Calculations on orthorhombic MnCo4Ga3 in Pmmm, #47 with r²SCAN yield a spin polarization of the current (negative for minority spin) of 25 %, a minimum plasma frequency over all directions of 2.32 eV, a free-carrier plasma frequency along the direction where it is highest of 3.94 eV, a ρ0λ of 18.1 10⁻¹⁶ Ω m², a (ρλ)_min (best transport axis) of 13.3 10⁻¹⁶ Ω m² and a resistivity times electron mean free path along the axis where the product is largest of 42.4 10⁻¹⁶ Ω m².